## KLaHfRuO6 (No. 216)
vdW-DF-cx results
remark: doubtful: it includes the strain energy of another functional's geometry
formation energy: -2.69 eV per atom

## BaSrInBiSe6 (No. 216)
DFT (PBEsol) results
remark: doubtful: it includes the strain energy of another functional's geometry
formation energy: -0.70 eV per atom

## Fe6PtNi (No. 123)
SevenNet-0 (machine-learned potential) results
remark: doubtful: it relaxed to a cell whose proportions differ from the given one's by over 8%
formation energy: -0.09 eV per atom

## TaV3O8 (No. 65)
DFT (PBE) results
remark: doubtful: it includes the strain energy of another functional's geometry
formation energy: -2.57 eV per atom

## Pb3ZrTi2O9 (No. 8)
DFT (r2SCAN) results
remark: doubtful: it includes the strain energy of another functional's geometry
formation energy: -2.59 eV per atom

## Ag2PbPAs (P4mm)
PBE+D3(BJ) results
remark: doubtful: it includes the strain energy of another functional's geometry
formation energy: 0.30 eV per atom

## K2CdF2Br2 (P4/mmm)
SevenNet-l3i5+D3(BJ) (machine-learned potential) results
formation energy: -2.11 eV per atom

## SnZnO2 (No. 12)
SevenNet-l3i5 (machine-learned potential) results
remark: doubtful: it includes the strain energy of another functional's geometry
formation energy: -1.13 eV per atom

## Ba2SrTi3O9 (No. 65)
DFT (r2SCAN) results
remark: doubtful: it includes the strain energy of another functional's geometry
formation energy: -3.42 eV per atom

## MoCoP2 (No. 164)
MACE-MPA-0 (machine-learned potential) results
formation energy: -0.59 eV per atom

## Al8P3NAs4 (R3m)
DFT (PBEsol) results
formation energy: -0.48 eV per atom

## ordered Sn0.25Ge0.25Si0.5O2 (No. 44)
DFT (LDA) results
remark: doubtful: it includes the strain energy of another functional's geometry
formation energy: -2.52 eV per atom

## CsCl-type LiPd (Pm-3m)
DFT (r2SCAN) results
formation energy: -0.39 eV per atom

## K2TiWO6 (P4/mmm)
r2SCAN+rVV10 results
remark: doubtful: it includes the strain energy of another functional's geometry
formation energy: -2.67 eV per atom

## NbPtS2Se2 (No. 187)
DFT (PBEsol) results
remark: doubtful: it includes the strain energy of another functional's geometry
formation energy: -0.53 eV per atom

## Sr2TiRuO6 (No. 127)
TPSS results
remark: doubtful: it includes the strain energy of another functional's geometry
formation energy: -2.54 eV per atom

## Sc2Cr3Co9As7 (P-6)
DFT (PBE) results
formation energy: -0.36 eV per atom

## ordered Sn0.25Si1.25Ge0.5C (No. 156)
DFT (PBE) results
remark: doubtful: it includes the strain energy of another functional's geometry
formation energy: 0.37 eV per atom

## LiAg3 (No. 194)
DFT (PBE) results
formation energy: -0.15 eV per atom

## ordered ZnSn0.5Ge0.5O3 (No. 146)
DFT (PBE) results
remark: doubtful: it includes the strain energy of another functional's geometry
formation energy: -1.48 eV per atom

## ordered PbS0.375Se0.625 (No. 10)
PET-OMAD-S (machine-learned potential) results
formation energy: -0.53 eV per atom

## VSiCSn (No. 156)
SevenNet-l3i5 (machine-learned potential) results
formation energy: 0.73 eV per atom

## ordered In0.2Ga0.6Al0.2Sb0.2As0.8 (No. 8)
DFT (PBEsol) results
formation energy: -0.24 eV per atom

## TlGaSe2 (I222)
MACE-MPA-0 (machine-learned potential) results
formation energy: -0.35 eV per atom